DFT results

- •In≡P2O dangling bond with an added F, near the Al2O3/InP(001) interface with In termination, d = 0.4 Å into InP, measured from interface 1 (Al2O3 on the upper, cation-terminated (001) face of InP): hybrid DFT (HSE06) (remark: one site in one model; includes a wider rearrangement of the stack; the site was built around H, so may be tight; a lower structure may be missing; the passivant also bonds to other atoms; not checked against measurements) passivation energy referenced to molecular F2 (negative = exothermic, EF at mid-gap of InP) -3.64 eV, reaction energy for defect + HF → passivated defect + 1/2 H2 (negative if exothermic), Fermi level at midgap of InP -0.73 eV
- an O vacancy with added F near the interface of amorphous HfO2 on amorphous Al2O3, 1.9 Å into the amorphous Al2O3 from interface 1: hybrid DFT (HSE06) (remark: one site in one model; a lower structure may be missing; not checked against measurements) passivation reaction energy referenced to F2 molecules, with the Fermi level at mid-gap of amorphous HfO2 (negative = exothermic) -4.83 eV, ΔE_pass for HF → passivated defect + 1/2 H2, EF at midgap of a-HfO2 (negative = exothermic) -1.92 eV
- a Ga dangling bond (backed by three As) with added F near the interface of HfO2 on GaAs(110), 0.9 Å into the GaAs from interface 1, the upper (110) face of GaAs against HfO2: HISS (remark: one site in one model; the site was built around H, so may be tight; a lower structure may be missing; the passivant also bonds to other atoms; not checked against measurements) passivation energy referenced to molecular F2 (negative = exothermic, EF at mid-gap of GaAs) -4.95 eV, reaction energy for defect + HF → passivated defect + 1/2 H2 (negative if exothermic), Fermi level at midgap of GaAs -1.91 eV
- O vacancy decorated with 2 F near the interface of amorphous HfO2 on amorphous SiO2 (model no. 2), at a depth of 1.0 Å in amorphous HfO2 from interface 1: HISS (remark: one site in one model; a lower structure may be missing; not checked against measurements) passivation reaction energy referenced to F2 molecules, with the Fermi level at mid-gap of amorphous HfO2 (negative = exothermic) -8.81 eV, ΔE for passivation by 2 HF with H2 released, negative if exothermic, EF at mid-gap of a-HfO2 -2.73 eV